- monoclinic Sc₂GeTe₄ (space group C2/m, No. 12), V_Te center, site 4i at 0.12 0 0.46: DD-RSH-CAM (remark: further charges may be stable) (+2/+1) defect level above the top of the valence band 0.76 eV, (+2/+1) defect level below the bottom of the conduction band 0.00 eV, (+1/0) defect level above the top of the valence band 0.76 eV, (+1/0) defect level below the bottom of the conduction band 0.00 eV